We ran PBEsol on Mn₃FeB₂ [No. 42] (+1% biaxial strain parallel to (001)) (remark: without LO-TO splitting) and found that its top optical phonon is 628 cm-1.

We ran MACE-MPA-0 (machine-learned potential) on TaHfTiGe₆ [No. 3] (under 1.5 GPa) (remark: without LO-TO splitting) and found that its top optical phonon is 282 cm-1.